Simulation summary

| Crystal | Symmetry | Case | Method | Result |
|---|---|---|---|---|
| NbMn2 | P63/mmc | - | r²SCAN | atomic volume 14.7 Å3/atom |
| Bi2(SeO4)(TeO3)2 | #15 | - | HSE | computed E_g^dir 4.97 eV |
| PbBiO(AsO4) | #2 | - | r²SCAN | formation energy -1.42 eV atom⁻¹ |
| Ni3Ir2 | R-3m | (0001) surface | r²SCAN | surface energy per unit area 2.10 J m-2 |